crystal & case & theory & remark & ¹⁷O quadrupolar coupling constant C_Q [MHz] & electric-field-gradient (EFG) asymmetry η \\
\hline
a-InGaZnO$_4$ & O atom (bonded to 1 In, 1 Ga and 1 Zn; 3.85 Å from the defect) at an O vacancy holding two H (charge +2; as one H on metal and a hydroxyl; the missing O was bonded to 3 In and 1 Zn; nearest metals Zn at 1.7 Å, In at 2.2 Å, In at 2.3 Å, In at 2.5 Å and Zn at 3.0 Å) & r²SCAN & such values missed their lab check; a learned potential made the glass & 4.23 & 0.57 \\